Formula & System & Method & Remark & Reverse activation barrier from the separately adsorbed products [eV] & Energy of the transition state less that on the clean surface, both relative to the gas [eV] \\
\hline
CH₃CH₂I* dissociation to C₂H₅* + I* on I/Ru(0001) with an initial coverage of 4.9 I atoms/nm² & cell cross-section 1.02 nm^2 & RPBE//rev-vdW-DF2 & further bonds break past the saddle & 0.70 & 1.31 \\